r²SCAN predicts that Cl_O in amorphous In-Ga-Zn-O (In:Ga:Zn = 4:2:3) (charge +1, as a chloride ion, with Cl bonded to In at 2.60 Å, In at 2.64 Å, Zn at 2.68 Å, In at 2.69 Å) (remark: a learned potential made the glass) has a highest harmonic wavenumber of the defect with the host atoms frozen of 258 1/cm and a net Bader charge of that chlorine atom of -0.66 e.
HISS predicts that interstitial C near the interface of SiO2 on Si(001) (model 2) (1.3 Å into the Si from interface 1, bonded to 3 Si at charge +1, bonded to 3 Si at charge -2) (remark: one site in one model; one charge is only metastable; the same calculation in HSE06 missed its lab check) has an energy of the 0/-1 charge transition level above the valence-band maximum of silicon of 1.78 eV.
r²SCAN predicts that an O atom (bonded to 4 Zn at 1.92 to 2.11 Å) (the higher in coupling of 2 such) in a-In-Zn-O (cation ratio In:Zn = 1:5) (pristine, quenched model 6) (remark: such values missed their lab check; a learned potential made the glass; the sign means little, as η is near 1) has a ¹⁷O C_Q of 2.39 MHz and an EFG tensor asymmetry of 0.95.
TASK on r2SCAN geometries predicts that InAlP2 (P-4m2) with Mg on 12.5% of the In sites (1.4×10²¹ cm⁻³) (ordered alloy, periodic array of neutral dopants, at the undoped r2SCAN lattice, no spin-orbit coupling) (remark: not checked against measurements) has a rigid-band E_V − E_F of the undoped host at the same hole density of 0.307 eV and a rigid-band DOS at E_F of the host at the same p-type carrier concentration of 9e+21 per eV per cm³.
HSE06 on r2SCAN geometries predicts that an O atom (bonded to 1 In, 1 Ga and 2 Zn at 1.82 to 2.12 Å) in amorphous In-Ga-Zn oxide (In:Ga:Zn = 1:1:2) (defect-free, quenched sample 8) (remark: such values missed their lab check; a learned potential made the glass) has a ¹⁷O C_Q of -1.73 MHz.
DD-PBE0 on HSE06 geometries predicts that Be on Ga's site next to In on Ga's site in beta-Ga2O3 (C2/m) (charge 0, spin 1/2, on the Ga site with 4 O at a mean 1.84 Å and the Ga site with 6 O at a mean 2.00 Å, about C1 symmetry, nucleus: Ga with 4 O at 1.83 to 1.87 Å, 3.15 Å from the atom with the most spin) has an e²qQ/h for ⁶⁹Ga of 21.5 MHz and an atomic spin population (Voronoi partitioning) of -0.001 electrons.
ωB97X-D3(BJ) gives the gas-phase ligand exchange Al(CH3)2Cl + Al(N(CH3)2)3 → Al(N(CH3)2)(CH3)Cl + Al(N(CH3)2)2(CH3) a distance between the Al and C atoms of the reacting bond in the first reactant of 1.94 Å, a MBO(Al–C) for the reacting bond in the first reactant of 1.10, a Hirshfeld charge q_Al in reactant 1 of 0.58 e, a length of the aluminum–nitrogen bond that reacts in the second reactant of 1.78 Å, an Al-N Mayer BO (reacting bond, reactant 2) of 1.11 and a Hirshfeld charge on Al in the second reactant of 0.58 e.
transition-state theory with Eckart tunneling on PBE0-D3(BJ)//ωB97X-D3(BJ) predicts that the gas-phase ligand exchange WH(CH3)5 + SiH4 → WH2(CH3)4 + SiH3CH3 (remark: not checked against measurements) has a log10(k_∞/cm³ molecule⁻¹ s⁻¹) at 100 °C of -18.7, a log10(k_∞/cm³ molecule⁻¹ s⁻¹) at 200 °C of -17.8, a log10(k_∞/cm³ molecule⁻¹ s⁻¹) at 300 °C of -17.3 and a log10(k_∞/cm³ molecule⁻¹ s⁻¹) at 400 °C of -16.8.
B3LYP-D4/C-PCM predicts that the third transition state in the aqueous cleavage of the Si-N bond of Si(NHSiH3)(OH)2-NHSiH3 (a cluster model of silicon nitride) by HO2⁻ (keeping its O-O bond) (3 further explicit waters, etchant at 1 mol/L, associative path; at this point: Si-N breaks) has a Si–N distance to the leaving group of 2.450 Å and a magnitude of the imaginary vibrational frequency of 140 1/cm.
HSE predicts that Nb on Ga's site in Ga3AlP4 (P-43m) (an ordered alloy) (remark: a charge may not be stable) has a most positive thermodynamically stable charge state of 2 e and a lower limit of the stable charge states of -1 e.
optB88-vdW//rev-vdW-DF2 gives the elementary step Si3H8* → SiH3SiH2SiH2* + H* on NiSi(111) (Ni/Si termination, PF3 precoverage 2.6 nm⁻²) (surface cell area 1.16 nm²) (remark: the same calculation in rev-vdW-DF2 missed its lab check on clean surfaces' barriers) a reverse barrier referenced to the products adsorbed separately of 1.58 eV and a coverage-induced shift of the transition-state energy from its clean-surface value, both relative to the gas phase of 0.24 eV.
rev-vdW-DF2 predicts that SiH3SiHSiH3 on the Si-terminated (111) facet of TiSi2 (C54 structure) after preadsorption of 3.7 N(CH3)2 per nm² (surface cell area 1.36 nm²) (remark: the surface itself rearranges; the layer rearranges into a higher form than its reference, and a lower one may exist) has a shortest bond from adsorbate Si to surface Si of 2.73 Å, a shortest Si–Ti bond length between adsorbate and surface of 2.74 Å, a longest Si-H bond length in the adsorbate of 1.51 Å and a longest Si-Si bond length in the adsorbate of 2.40 Å.
PBE0-D3(BJ) on r2SCAN+rVV10 geometries predicts that the reaction Si-O + H2S → Si-SH + H-O of one molecule with one Si-O bond in amorphous-phase Si2N2O (for cleavage of one 1.63 Å bond chosen for its low transition- and final-state energies, with attack on Si bound to 3 O and 1 N, the leaving O bridging 2 Si at 120°) (remark: not checked against measurements; a learned potential made the glass) has a relative energy ΔE of the reactant complex (free gas + empty glass = 0) of -0.06 eV.
HSE06 ΔSCF on r2SCAN+rVV10 geometries gives a C atom (in C3H9Si; bonded to 3 H and Si; one of 3 alike) of reacted SiMe3Cl (split into C3H9Si (on F) and Cl (on Al)) on AlN(0001) with 75% F coverage relative to the top-layer Al sites (adsorbed at an areal density of 1.00/nm²) (remark: its lab check passed, but had no case like this; the slab has an unscreened polarization field; the slab's own field lowers the top's lines by roughly 0.55 eV against the substrate's; other products may be lower) an E_B(C 1s) (adsorbate-free surface E_vac = 0, calibrated to one experimental line) of 289.36 eV.
r²SCAN gives an O atom (bonded to 2 Ga and 1 Zn; 2.90 Å from the defect) at an O vacancy holding one H (charge +1; as H on metal; the missing O was bonded to 2 Ga and 1 Zn; nearest metals Ga at 1.8 Å, Zn at 2.1 Å, Ga at 2.8 Å, Zn at 2.9 Å and Ga at 3.2 Å) in amorphous Ga-Zn oxide (Ga:Zn = 1:1) (remark: such values missed their lab check; a learned potential made the glass) a ¹⁷O C_Q of 5.92 MHz and an EFG tensor asymmetry of 0.18.
r2SCAN on HSE06 geometries gives the Be(C)-V(C) complex in cubic diamond (C) (charge -3, spin 1/2, about Cs symmetry, nucleus: C with 4 C at 1.52 to 1.56 Å, 1.52 Å from the atom with the most spin, mean of 2 alike) an atomic spin population (Voronoi partitioning) of -0.005 electrons.
rev-vdW-DF2 gives adsorbed CH3CH2OH on Ru(0001) with preadsorbed Cl at 5.9 atoms/nm² (surface cell area 1.02 nm²) a sum of net atomic Bader charges over the adsorbate of 0.07 e, a work function change upon adsorption, ΔΦ of -0.64 eV and a highest-frequency harmonic mode of the adsorbate of 3439 1/cm.
r²SCAN gives an O atom (bonded to 2 In and 1 Ga at 1.83 to 2.12 Å) in a-In-Ga-O (cation ratio In:Ga = 2:1) (pristine, quenched model 6) (remark: such values missed their lab check; a learned potential made the glass) a ¹⁷O C_Q of 5.29 MHz and an EFG tensor asymmetry of 0.29.
HSE predicts that O-deficient site (V_O) with 2 H added, close to the a-ZrO2/a-Al2O3 interface (0.1 Å into the a-Al2O3 from interface 1) (remark: one site in one model) has a total spin moment in charge state 0 of 0.00 Bohr magnetons.
optB86b-vdW on r2SCAN geometries predicts that the Si(Ti) defect in TiRu (Pm-3m) (rich limits from the elemental reference phases or the onset of spontaneous vacancy formation, neglecting secondary compound phases) (remark: not checked against measurements) has a solution energy of Si under Ru-rich conditions, relative to bulk Si of -1.69 eV and a solution energy of Si under Ti-rich conditions, relative to bulk Si of -0.17 eV.
r2SCAN+rVV10 predicts that initially adsorbate-free p(2×2) buckled-dimer Si0.5Ge0.5(100), bearing 19.6 adsorbed O atoms per nm² (1.23 nm² surface cell) (remark: a rebuilt layer, which a real surface needn't reach; one random arrangement of the alloy) has an average Bader charge before modification on lifted surface Si bonded to 4 added O of -0.01 e and a Bader charge after modification (mean), lifted surface Si bonded to 4 added O of 3.34 e.
r²SCAN predicts that TiAl (P4/mmm) (L10 structure, in compression along [100], other stresses relaxed) (remark: run without spin, though a magnetic state lies lower at the highest stress) has a true compressive stress at 0.8% compression of 1.01 GPa, a true compressive stress at 2% compression of 2.35 GPa, a true compressive stress at 4% compression of 4.17 GPa, a true compressive stress at 6% compression of 6.06 GPa, a true compressive stress at 8% compression of 7.94 GPa and a true compressive stress at 10% compression of 9.48 GPa.
r²SCAN predicts that an O atom (bonded to 1 Ga and 3 Zn; 3.29 Å from the defect) at interstitial H (charge +1; as a hydroxyl; nearest metals Zn at 2.5 Å, Zn at 2.5 Å, Zn at 2.5 Å, Zn at 2.8 Å and Zn at 2.8 Å) in amorphous Ga-Zn oxide (Ga:Zn = 1:2) (remark: such values missed their lab check; a learned potential made the glass; the sign means little, as η is near 1) has a ¹⁷O C_Q of -3.51 MHz and an EFG tensor asymmetry of 0.90.
transition-state theory with Eckart tunneling on PBE0-D3(BJ)//ωB97X-D3(BJ) gives the gas-phase protolysis NbF5 + CH3SH → Nb(CH3S)F4 + HF (remark: the same calculation in ωB97M-V missed its lab check on rates) a log10(k_∞/cm³ molecule⁻¹ s⁻¹) at 100 °C of -18.2, a log10(k_∞/cm³ molecule⁻¹ s⁻¹) at 200 °C of -17.3, a log10(k_∞/cm³ molecule⁻¹ s⁻¹) at 300 °C of -16.7 and a log10(k_∞/cm³ molecule⁻¹ s⁻¹) at 400 °C of -16.2.